rev-vdW-DF2 predicts that Cu in place of one Si atom 5.0 Å below the Ni/Si-terminated NiSi(010) surface (axes b < a < c) has a signed vertical distance of Cu above the clean slab's top atoms of -4.97 Å, a Cu off-centering distance of 0.05 Å, a nearest Cu–Ni separation of 2.40 Å, a nearest Cu–Si separation of 2.52 Å, a Bader charge on Cu of 0.02 e and a maximum host-atom displacement Δr_max of 0.15 Å.
rev-vdW-DF2 gives Cu in place of one Si atom in the top plane of the Si-terminated MnP-type RhSi(011) surface (axes b < a < c) a signed vertical distance of Cu above the clean slab's top atoms of 0.29 Å, a Cu off-centering distance of 0.30 Å, a nearest Cu–Si separation of 2.48 Å, a nearest Cu–Rh separation of 2.54 Å, a Bader charge on Cu of 0.10 e and a maximum host-atom displacement Δr_max of 0.16 Å.